DFT results

* Na$_3$SBr [Pm-3m]: DFT (r2SCAN) computed smallest direct band-gap energy E$_g$,dir 3.11 eV
* vacancy-ordered double perovskite cesium hafnium iodide: hybrid DFT (HSE06) computed smallest direct band-gap energy E$_g$,dir 3.05 eV
* SrIn$_2$P$_2$ [P6$_3$/mmc]: hybrid DFT (HSE06) computed smallest direct band-gap energy E$_g$,dir 1.02 eV
* BaHSBr [R3m]: hybrid DFT (HSE06) computed smallest direct band-gap energy E$_g$,dir 5.16 eV
* Pb$_2$AuI$_7$ [P-1]: hybrid DFT (HSE06) computed smallest direct band-gap energy E$_g$,dir 1.51 eV
* 2H-tungsten ditelluride: hybrid DFT (HSE06) computed smallest direct band-gap energy E$_g$,dir 1.35 eV
* MgTaO$_2$N [Cc]: hybrid DFT (HSE06) computed smallest direct band-gap energy E$_g$,dir 4.03 eV
* Na$_2$BaMgBi$_2$ [Pmc2$_1$]: hybrid DFT (HSE06) computed smallest direct band-gap energy E$_g$,dir 0.80 eV
* Cs$_2$CuTiCl$_6$ [I4/mmm]: hybrid DFT (HSE06) computed smallest direct band-gap energy E$_g$,dir 2.70 eV, density 3.63 g/cc, energy relative to the most stable decomposition products 32 meV atom⁻¹
* Pt$_7$Sn$_3$Se$_{12}$ [P3m1]: hybrid DFT (HSE06) computed smallest direct band-gap energy E$_g$,dir 1.30 eV, density 8.18 g/cc, energy relative to the most stable decomposition products 33 meV atom⁻¹
* Zn2NiGeO5 [Cm]: DFT (r2SCAN) computed smallest direct band-gap energy E$_g$,dir 1.88 eV
* thallium(I) arsenate [P6$_3$]: hybrid DFT (HSE06) computed smallest direct band-gap energy E$_g$,dir 3.48 eV